{"compound": "NaBa2CuThSe5", "space_group": "Cm", "method": "r²SCAN+rVV10", "heat of formation [eV/atom]": -1.8}
{"compound": "aluminium oxyfluoride", "space_group": "Pmmn", "method": "DFT (PBE)", "heat of formation [eV/atom]": -3.2}
{"compound": "Pd2Pb15", "space_group": "I4/m", "method": "DFT (r2SCAN)", "heat of formation [eV/atom]": 0.0}
{"compound": "alpha-EuB3O6", "method": "DFT (r2SCAN)", "heat of formation [eV/atom]": -2.8}